Computed values

| crystal | case | functional | remark | result |
|---|---|---|---|---|
| Cu–CF2C(O)CHC(CF3)O bond cleavage in Cu(CF2C(O)CHC(CF3)O)*, giving Cu* and CF2C(O)CHC(CF3)O*, on Al/Cu-terminated η2-CuAl(001) (axes b < c < a) | - | optB88-vdW//rev-vdW-DF2 | this method puts whole depositions too far uphill | ΔrE for separately adsorbed species -0.29 eV |
| COOH on CH2CHCH2/Rh(211) at a precoverage of 2.8 CH2CHCH2/nm² | cell cross-section 1.07 nm^2 | r²SCAN+rVV10//rev-vdW-DF2 | the same calculation in rev-vdW-DF2 missed its lab check on clean surfaces; the slab's lower magnetic state isn't used | formation energy relative to H2O(g), CH4(g) and H2(g) 1.24 eV; shift in adsorption energy vs. the clean surface (positive if weaker) 0.18 eV |